iPrOH adsorbed on TiN(111), with a full layer of O in the places of the next N, non-dissociative adsorption, θ = 1.08 nm⁻² by r2SCAN+rVV10 (remark: an idealized termination; a bond of the surface opens) => shortest bond from adsorbate O to surface Ti 2.05 Å, largest change in C-O bond length on adsorption 0.057 Å